Simulation summary

formula  system  functional  remark  result
bare Pt(111)  tricarbonyl(cycloheptatriene)molybdenum adsorbed, 1.07 nm² cell  transition-state theory on r2SCAN+rVV10  a lower, reacted state exists; crowded by its periodic images; its electronic state is in doubt; the adsorbed molecule has a nearly broken bond  Arrhenius activation energy of molecular desorption (250 °C) 4.40 eV; log10 of the prefactor of molecular desorption in s⁻¹ (250 °C) 21.5; log10 of the rate constant of molecular desorption in s⁻¹ (150 °C) -30.9; log10 of the rate constant of molecular desorption in s⁻¹ (250 °C) -20.9; log10 of the rate constant of molecular desorption in s⁻¹ (350 °C) -14.1; log10 of the rate constant of molecular desorption in s⁻¹ (450 °C) -9.2
S-vacancy defect in suspended monolayer GeS with the puckered, black-phosphorus-like structure  -  r2SCAN+rVV10+SOC  an unsure charge correction; such values missed their lab check  transition level above valence band (+2/+1) -0.75 eV; transition level below conduction band (+2/+1) 2.71 eV; transition level relative to the vacuum level (+2/+1) -6.09 eV; transition level above valence band (-1/-2) 2.40 eV; transition level below conduction band (-1/-2) -0.45 eV; transition level relative to the vacuum level (-1/-2) -2.93 eV